{"formula": "LiInSnSe4", "sg": "I-4, tetragonal", "case": "(100) slab", "xc": "r²SCAN+rVV10", "remark": "about 0.4 eV less on a face of like energy", "semilocal electron affinity [eV]": 4.94, "semilocal ionisation energy [eV]": 6.72}